Calculated properties

Pd3AuSb8 (space group R-3) by OFR2 -> DOS within ~0.4 eV of EF 0.355 states/eV per atom
SnSTe (space group I41md, tetragonal) by DFT-LDA -> DOS within ~0.4 eV of EF 0.408 states/eV per atom
FeTi2Si2 (space group C2/m) by GGA-PBEsol (remark: doubtful: the average over energy may be far from the value at the Fermi level itself, and can even change the other way) -> DOS within ~0.4 eV of EF 0.669 states/eV per atom
Ir2Pt (space group P-3m1, trigonal), Pd_Pt center, 1 in 9 by vdW-DF2 -> DOS within ~0.4 eV of EF 1.192 states/eV per atom
Ti5Pt3 (space group P-4m2), Co substituting for Pt (12-fold site), 1 in 12 by r2SCAN+rVV10 -> DOS within ~0.4 eV of EF 0.767 states/eV per atom
Sc5As3 (space group P63/mcm, hexagonal), neutral v_Sc center (15-fold site), 48-atom cell by r2SCAN meta-GGA -> DOS within ~0.4 eV of EF 0.722 states/eV per atom
Hf2TiNi4Si4 (space group Immm, orthorhombic) by optB88-vdW -> DOS within ~0.4 eV of EF 0.426 states/eV per atom
In2Al2N3Sb (space group Pm, monoclinic), Si_N center (site 3 of 6), 1 in 12 by DFT-LDA -> DOS within ~0.4 eV of EF 0.136 states/eV per atom
La6Ge3I5 (space group P-1, triclinic), Se_I center (site 2 of 3), 1 in 10 by GGA-PBEsol -> DOS within ~0.4 eV of EF 0.275 states/eV per atom
Ni6GeTe2 (space group I4mm, tetragonal) by r2SCAN+SOC -> DOS within ~0.4 eV of EF 0.656 states/eV per atom
ZrNbCN (space group P3m1, trigonal) by HSE06 hybrid DFT -> DOS within ~0.4 eV of EF 0.193 states/eV per atom, arithmetic mean of the Voigt and Reuss shear moduli 172.3 GPa, E_VRH 428.7 GPa, C11 528.9 GPa, C12 166.4 GPa, C13 127.8 GPa
Nb2C (space group P-3m1), Sb substituting for Nb, 1 in 18 by r2SCAN+SOC -> DOS within ~0.4 eV of EF 0.353 states/eV per atom